Computed values

When WPb2 [P6_222] is calculated with DFT (r2SCAN), the calculated bandgap is 0.00 eV.